LDA gives Pb₄Hf₂TiSnO₁₂ (I4mm) (remark: doubtful: it includes the strain energy of another functional's geometry) a mixing energy relative to Pb₂HfTiO₆ and Pb₂HfSnO₆ in the P4mm structure of -0.837 meV per atom. PBEsol predicts that the W₂MoSi₆(110) surface (I4/mmm) (6.8 Å thick film) has a vacuum work function of 4.4 eV. SCAN predicts that Hf₄TlSn₂ (Cmmm) has a density of states N(E) averaged over approximately EF ± 0.4 eV of 0.504 states/eV per atom. PBEsol gives Bi₂Cl₅F (I4/mmm) a volume per atom of 35 Å^3/atom.